Simulation summary

Calculations on CrEu₂O₃ [Immm, no. 71] with r²SCAN+U yield a magnitude of C_Q(Cr) of 17.5 MHz and a highest nuclear quadrupole resonance frequency of chromium of 9.40 MHz.